First-principles data

Within Boltzmann equation in r²SCAN, Al6Ba5O14 in Cmc21 is found to have a proportion of κL due to wave-like phonon tunnelling at 300 K (Boltzmann equation, r2SCAN) of 17.51 %, a κL,max/κL,min (r2SCAN, 300 K) of 1.39, a lowest directional κL at 300 K (r2SCAN) of 2.51 W/m·K, a mode-averaged phonon linewidth normalized by frequency at 300 K with the r2SCAN meta-GGA of 1.7 % and a BTE-calculated mean phonon thermal conductivity κph at 300 K using the r²SCAN functional of 2.99 W/m·K. Within Boltzmann equation in r²SCAN, Ca2ScSbO6 in P21/c is found to have a proportion of κL due to wave-like phonon tunnelling at 300 K (Boltzmann equation, r2SCAN) of 7.75 %, a lattice thermal conductivity anisotropy ratio κ_max/κ_min at 300 K (BTE, r2SCAN) of 1.11, a lowest directional κL at 300 K (r2SCAN) of 6.68 W/m·K, a mean relative spectral width of the phonon modes at 300 K from Boltzmann transport theory at the r²SCAN level of 1.80 % and a BTE-calculated mean phonon thermal conductivity κph at 300 K using the r²SCAN functional of 6.93 W/m·K. YSbSe3 in R3m was studied in Boltzmann equation in r²SCAN+rVV10, where its proportion of κL due to wave-like phonon tunnelling at 300 K (Boltzmann equation, r2SCAN) equals 4.93 % and its mean relative spectral width of the phonon modes at 300 K from Boltzmann transport theory at the r²SCAN level equals 2.72 %. delafossite InCuO2 in R-3m was studied in Boltzmann equation in r²SCAN, where its proportion of κL due to wave-like phonon tunnelling at 300 K (Boltzmann equation, r2SCAN) equals 0.37 %, its κL,max/κL,min (r2SCAN, 300 K) equals 1.41, its lowest directional κL at 300 K (r2SCAN) equals 26.49 W/m·K, its mode-averaged phonon linewidth normalized by frequency at 300 K with the r2SCAN meta-GGA equals 1.1 % and its BTE-calculated mean phonon thermal conductivity κph at 300 K using the r²SCAN functional equals 30.10 W/m·K. LiGe2N3 in Cmc21 was studied in Boltzmann equation in r²SCAN, where its proportion of κL due to wave-like phonon tunnelling at 300 K (Boltzmann equation, r2SCAN) equals 0.35 %, its lattice thermal conductivity anisotropy ratio κ_max/κ_min at 300 K (BTE, r2SCAN) equals 1.47, its lattice thermal conductivity along the least conductive direction at 300 K (BTE, r2SCAN) equals 41.94 W/m·K, its mean relative spectral width of the phonon modes at 300 K from Boltzmann transport theory at the r²SCAN level equals 0.43 %, its BTE-calculated mean phonon thermal conductivity κph at 300 K using the r²SCAN functional equals 52.44 W/m·K and its direction-averaged κL (r2SCAN, 300 K, 20 nm grains) equals 8.97 W/m·K. SrTe2 in I4/mcm was studied in Boltzmann equation in r²SCAN, where its proportion of κL due to wave-like phonon tunnelling at 300 K (Boltzmann equation, r2SCAN) equals 5.67 %, its lattice thermal conductivity anisotropy ratio κ_max/κ_min at 300 K (BTE, r2SCAN) equals 1.19, its lattice thermal conductivity along the least conductive direction at 300 K (BTE, r2SCAN) equals 1.49 W/m·K, its mean relative spectral width of the phonon modes at 300 K from Boltzmann transport theory at the r²SCAN level equals 2.54 % and its average κL (r2SCAN, 300 K) equals 1.7 W/m·K. Al2SbP in I-42d was studied in Boltzmann equation in r²SCAN+rVV10, where its proportion of κL due to wave-like phonon tunnelling at 300 K (Boltzmann equation, r2SCAN) equals 0.40 %, its lattice thermal conductivity anisotropy ratio κ_max/κ_min at 300 K (BTE, r2SCAN) equals 1.08, its lattice thermal conductivity along the least conductive direction at 300 K (BTE, r2SCAN) equals 30.09 W/m·K, its mean relative spectral width of the phonon modes at 300 K from Boltzmann transport theory at the r²SCAN level equals 0.41 % and its BTE-calculated mean phonon thermal conductivity κph at 300 K using the r²SCAN functional equals 31.79 W/m·K. PtPb2O6 in Pnnm was studied in Boltzmann equation in r²SCAN, where its proportion of κL due to wave-like phonon tunnelling at 300 K (Boltzmann equation, r2SCAN) equals 1.76 %, its κL,max/κL,min (r2SCAN, 300 K) equals 2.63, its lowest directional κL at 300 K (r2SCAN) equals 5.69 W/m·K, its mode-averaged phonon linewidth normalized by frequency at 300 K with the r2SCAN meta-GGA equals 2.0 % and its BTE-calculated mean phonon thermal conductivity κph at 300 K using the r²SCAN functional equals 9.75 W/m·K.